DFT results

According to r2SCAN+U, ZnCo2SbO6 [P1] has a shear modulus of elasticity of 56.1 GPa, a modulus of elasticity in tension of 152 GPa, a Poisson ratio of 0.35, a theoretical density of 6.26 g/cm³, an incompressibility K of 166 GPa and a universal anisotropic index of 1.2.

At the DFT-r2SCAN level, In$_3$Rb$_2$ [I4/mmm, no. 139] shows a hydrostatic pressure coefficient of the energy gap of 186 meV/GPa, a theoretical volume deformation potential of the band gap a$_V$ of -3.48 eV, a theoretical a$_V$ (lowest direct gap) of -3.48 eV and an incompressibility K of 18.7 GPa.

According to r2SCAN+U, Ni$_5$P$_4$O$_{16}$ [P$\bar{1}$, no. 2] has a B$_0$ of 80 GPa.

At the r2SCAN+rVV10 level, CrBeCsSe$_3$ [Cmcm, no. 63] shows a ΔH$_f$ of -1.08 eV per atom.

According to DFT-r2SCAN, PdZr$_2$Si$_2$ [C2/m, no. 12] has a real part ε$_1$ of the complex permittivity for 633 nm light of 3.2 and an imaginary part of the dielectric constant at a wavelength of 633 nm of 21.

At the r2SCAN+rVV10 level, Cd$_3$Cs$_2$SiAs$_4$ [C222, no. 21] shows a splitting of the top two valence bands of 0.02 eV.

According to r2SCAN+U, Tc$_2$NiCsO$_8$ [P$\bar{1}$, no. 2] has an electric field gradient V$_{zz}$ at Cs of 3.29 ×10²¹ V/m², a cesium electric field gradient (EFG) asymmetry parameter of 0.88, a Cs NQCC (absolute value) of 0.273 MHz, a highest NQR transition frequency for Cs of 0.054 MHz, an electric field gradient V$_{zz}$ at Ni of 2.07 ×10²¹ V/m² and a nickel electric field gradient (EFG) asymmetry parameter of 0.42.

According to DFT-HSE06, ScSbSe$_3$ [R3m, no. 160] has a theoretical VBM–CBM gap of 1.24 eV.